DFT results

crystal & space group & theory & remark & result \\
\hline
Mg6HfO8 & Fm-3m & r²SCAN+D3(BJ) & - & average electronic part of the relative permittivity 3.154; n$_∞$ (orientational average) 1.776; double refraction (n$_e$ − n$_o$) 0.000 \\
cubic B$_4$AsP$_3$ & P-43m & PBEsol & doubtful & average electronic part of the relative permittivity 9.541; n$_∞$ (orientational average) 3.089 \\